compound; case; functional; result
the gas-phase ligand exchange Rh(Me-amd)(CO)2 + Si2H6 → RhH(CO)2 + CH3NC(CH3)N(CH3)SiH2SiH3; Me-amd: N,N'-dimethylacetamidinate; ωB97X-D3(BJ); "ΔS of reaction at 1 bar and 298 K 31.5 J/(mol K); reaction zero-point energy change ΔE_ZPE 0.1 kJ mol⁻¹"
the gas-phase protolysis Ga(CH3)3 + HBr → Ga(CH3)2Br + CH4; -; ωB97X-D3(BJ); "ΔS of reaction at 1 bar and 298 K -7.8 J/(mol K); reaction zero-point energy change ΔE_ZPE 12.2 kJ mol⁻¹"
the gas-phase protolysis SiBr3NH2 + NH3 → SiBr2(NH2)2 + HBr; -; ωB97X-D3(BJ); "ΔS of reaction at 1 bar and 298 K -9.0 J/(mol K); reaction zero-point energy change ΔE_ZPE -6.0 kJ mol⁻¹"
gas-phase reaction MoOCl4 + Si(OH)(OSiH3)3 → MoO(OH)Cl3 + SiCl(OSiH3)3; "second reactant: a molecular model of a lone silanol; surface modeled: silica"; ωB97X-D3(BJ); ΔS of reaction at 1 bar and 298 K 8.8 J/(mol K)